{"formula": "SnSSe", "sg": "P21/m", "case": "sheet, 3 layers", "xc": "HSE06@PBE", "conduction band minimum below the vacuum level [eV]": 5.07}
{"formula": "GaBP2(11-20) surface", "sg": "P3m1", "case": "7.0 Å thick film", "xc": "hybrid DFT (HSE06)", "conduction band minimum below the vacuum level [eV]": 3.93}
{"formula": "Ba2ScTaS6(11-20) surface", "sg": "R-3", "case": "14.1 Å thick film", "xc": "DFT-PBEsol", "conduction band minimum below the vacuum level [eV]": 4.97}
{"formula": "ZrSiC2(10-10) surface", "sg": "P6_3mc", "case": "11.4 Å thick film", "xc": "DFT (r2SCAN)", "conduction band minimum below the vacuum level [eV]": 2.85}
{"formula": "TiO2(B)", "sg": "C2/m", "case": "(001) surface plane, 19.0 Å thick film", "experimental value": "TiO2 (rutile, P42/mnm): electron affinity 4 eV (single crystal, derived from Au barrier height, assuming effective mass 9 m0, Au Schottky barrier)", "xc": "DFT-PBEsol", "conduction band minimum below the vacuum level [eV]": 4.51}
{"formula": "BiSbTe3", "sg": "P2/m", "case": "sheet, thickness of 2 layers", "xc": "DFT-PBE", "conduction band minimum below the vacuum level [eV]": 4.34}
{"formula": "Pb5Se4Te(11-20) surface", "sg": "R-3m", "case": "4.4 Å thick film", "xc": "DFT (LDA)", "conduction band minimum below the vacuum level [eV]": 3.71}
{"formula": "2H-WTe2", "case": "sheet, thickness of 3 layers", "xc": "DFT (LDA)", "conduction band minimum below the vacuum level [eV]": 3.80}
{"formula": "SnO", "sg": "Pmn21", "case": "sheet, 3 layers", "experimental value": "SnO (P4/nmm): electron affinity 3.8 eV (printed film about 4 nm thick, UPS)", "xc": "r²SCAN+rVV10", "conduction band minimum below the vacuum level [eV]": 3.20}
{"formula": "InGaSe2", "sg": "P3m1", "case": "sheet, thickness of 3 layers", "xc": "DFT (LDA)", "remark": "doubtful", "conduction band minimum below the vacuum level [eV]": 5.02}
{"formula": "Hg2SeTe(11-20) surface", "sg": "P3m1", "case": "9.1 Å thick film", "xc": "DFT (LDA)", "conduction band minimum below the vacuum level [eV]": 4.72}
{"formula": "Au2SO4", "sg": "Fddd", "case": "sheet, thickness of 4 layers", "xc": "r²SCAN+D3(BJ)", "conduction band minimum below the vacuum level [eV]": 4.29}